Compound & Case & Method & Average P–W bond length over 2 bonds to the defect P [Å] \\
\hline
2H-WSe$_{2}$ & P–Ta defect pair (PSe–TaW), 2H phase, experimental lattice parameters, 0 charge state, Cs symmetry & RPBE & 2.390 \\